Computed values

Crystal; Case; Functional; Remark; lg(k/s⁻¹), adsorbed state → TS, at 800 °C; lg(k/s⁻¹), adsorbed state → TS, at 1000 °C
H-covered Si(001)-2×1; "reaction GeCl4(g) + H* → GeCl3* + HCl(g) (exchange with a surface group; the two bonds swap partners) at a surface Si atom, 2.36 nm² cell"; transition-state theory on ωB97M-V//r2SCAN+rVV10 with a CCSD(T) cluster correction; not checked against measurements; 4.7; 6.1